DFT results

Calculations on a neutral Zn vacancy (site 3 of 4) in ordered Mg₀.₁₂₅Zn₀.₈₇₅O in C2, #5 (32 atoms per supercell) with DD-PBE0 yield a calculated widest gap near the Fermi level of 1.748 eV, a calculated gap between filled and empty levels of 0.809 eV, a net spin moment of the cell of 2 μB and a largest spin moment on one atom of 0.555 μB. With DFT-PBEsol, we obtain for Cr substituting for Ti in LiNbO3-type MgTiO3 in R3c (1 in 8) a net spin moment of the cell of 2 μB.